low-density amorphous InGaZnO₄ (5.53 g/cm³), O atom (bonded to 2 In and 2 Zn; 3.39 Å from the defect) at an O vacancy (charge 0; the missing O was bonded to 2 In and 1 Ga; nearest metals In at 1.9 Å, In at 2.0 Å, Ga at 2.9 Å, Zn at 3.9 Å and Zn at 4.0 Å) / r2SCAN meta-GGA (remark: such values missed their lab check; a learned potential made the glass) / ¹⁷O C_Q 2.94 MHz / asymmetry parameter η of the electric field gradient tensor 0.76
amorphous phase of In-Ga-Zn-O with 1:3:2 cation stoichiometry, O atom (bonded to 1 In and 2 Ga; 3.55 Å from the defect) at an O vacancy (charge +2; the missing O was bonded to 2 In and 1 Zn; nearest metals In at 2.2 Å, In at 2.5 Å, Zn at 2.7 Å, Ga at 3.4 Å and Ga at 3.5 Å) / r2SCAN meta-GGA (remark: such values missed their lab check; a learned potential made the glass; includes a lasting rearrangement of the glass) / ¹⁷O C_Q -2.76 MHz / asymmetry parameter η of the electric field gradient tensor 0.66
amorphous In-Ga-Zn oxide (In:Ga:Zn = 1:1:2), O atom (bonded to 2 In and 2 Zn at 1.88 to 2.17 Å), defect-free, quenched sample 3 / r²SCAN with semicore states (remark: such values missed their lab check; a learned potential made the glass) / ¹⁷O C_Q -2.16 MHz
amorphous phase of In-Ga-Zn-O with 5:1:3 cation stoichiometry, O atom (bonded to 2 In and 2 Zn; 3.59 Å from the defect) (the lower in coupling of 2 such) at interstitial H (charge +1; as a hydroxyl; nearest metals Zn at 2.6 Å, In at 2.8 Å, Zn at 2.8 Å, In at 2.9 Å and Ga at 3.0 Å) / LAK on r²SCAN geometries (remark: such values missed their lab check; a learned potential made the glass; includes a lasting rearrangement of the glass; the sign means little, as η is near 1) / ¹⁷O C_Q -1.62 MHz